Computed values

Compound  Space group  Case  Functional  Substitution energy [eV]
tetragonal Ge2SiSn  P-4m2, tetragonal  point defect Ga_Si (site 2 of 2), 1 out of 6  PET-OMAD-S (machine-learned potential)  -0.07